Computed values

Task: estimate the SevenNet-l3i5 (machine-learned potential) result for cubic barium yttrium tantalate (110) (11.9 Å thick).
Answer: surface energy 1.20 J m-2

Q: What does r²SCAN give for CdZnTe2 (11-20) (P3m1, No. 156) (8.8 Å thick)?
A: The surface energy is 0.22 J m-2.